DFT results

WHf₂Sb (No. 123)
functional: DFT (PBEsol)
bulk modulus: 154 GPa

YLa₂Cl₃ (No. 12)
functional: r2SCAN+D3(BJ)
bulk modulus: 22 GPa

Mo₄AsP₇ (No. 156)
functional: PET-OMAD-S (machine-learned potential)
bulk modulus: 139 GPa

Ta₂AlLaO₈ (No. 44)
functional: hybrid DFT (HSE06)
bulk modulus: 158 GPa

HgP2 (I4122)
functional: PET-OMAD-S (machine-learned potential)
bulk modulus: 48 GPa

GaNi₄Y (No. 65)
functional: DFT (PBEsol)
bulk modulus: 158 GPa

Ga₆HfTi (No. 123)
functional: DFT (PBEsol)
bulk modulus: 107 GPa

In₄NP₂As (No. 156)
functional: PET-MAD-S 1.6 (machine-learned potential)
bulk modulus: 71 GPa

BeLiP (No. 166)
functional: DFT (PBEsol)
bulk modulus: 68 GPa

ZnNiSc₂ (No. 123)
functional: DFT (PBEsol)
bulk modulus: 98 GPa

Mg₃PBr₃ (No. 6)
functional: vdW-DF2
bulk modulus: 20 GPa

AlInCu₂O₄ (No. 10)
functional: PET-OMAD-S (machine-learned potential)
bulk modulus: 153 GPa

Mg₄SrRb (No. 216)
functional: DFT (PBEsol)
bulk modulus: 21 GPa

Ti₄GeSi (No. 97)
functional: PET-OMat-S (machine-learned potential)
bulk modulus: 134 GPa

WHf3Se8 (P-6m2)
functional: rVV10
bulk modulus: 40 GPa

AlLa₂Te (No. 63)
functional: PET-MAD-S 1.6 (machine-learned potential)
bulk modulus: 55 GPa